DFT-PBEsol run on LiTaRuPb (F-43m) finished: hole mass (harmonic mean over directions) = 0.605 m_e, shear modulus (Hill average) = 62.43 GPa, Young's modulus (Hill average) = 166.0 GPa, elastic constant C11 = 221.4 GPa, elastic constant C12 = 132.6 GPa
DFT-PBEsol run on trigonal CaBeZn2S4 (P3m1) finished: hole mass (harmonic mean over directions) = 0.718 m_e
hybrid DFT (HSE06) run on monoclinic YSc3O8 (Cm) (remark: doubtful: two programs disagree under PBEsol) finished: calculated band gap = 5.3 eV
DFT-PBEsol run on NaLi3Sr2O4 (Cm) finished: bulk modulus = 74 GPa
HSE12 run on orthorhombic GaP (Cmc2_1) finished: calculated band gap = 2.5 eV; vs experiment: GaP (phase not stated): band gap 2.24 eV (indirect, fundamental absorption edge)
DFT (r2SCAN) run on tetragonal Li2BaZrO4 (I-42m) finished: hole mass (harmonic mean over directions) = 1.568 m_e
r2SCAN+rVV10 run on cubic Hf3InN (Pm-3m) finished: volume = 17 Å³ per atom
PET-OMat-S+D3(BJ) (machine-learned potential) run on tetragonal InGa3N4 (P-4m2), +0.75% uniaxial strain along [100] finished: volume = 13 Å³ per atom
r2SCAN+rVV10 run on tetragonal Mg2Cd3Se5 (I-4m2), +0.5% biaxial strain in the (001) plane finished: energy relative to the unstrained cell = 0.176 meV/atom, mean in-plane stress, positive in tension = 0.203 GPa
DFT-PBEsol run on cubic K3SeO4H (P-43m) finished: volume = 19 Å³ per atom
PET-OMat-S (machine-learned potential) run on Heusler MnFe2Si, -1.5% uniaxial strain along [001] finished: energy relative to the unstrained cell = 1.898 meV/atom, uniaxial stress, positive in tension = -3.729 GPa
DFT-PBEsol run on tetragonal Lu2AuO2 (I4/mmm) finished: lowest optical phonon at the zone centre (negative if imaginary) = 50.47 cm⁻¹, resistivity from phonons at 300 K (in the basal plane) = 12.59 μΩ cm, resistivity from phonons at 300 K (along c) = 767.2 μΩ cm, electron-phonon coupling constant λ = 0.344, electrons' mean free path at 300 K = 11.35 nm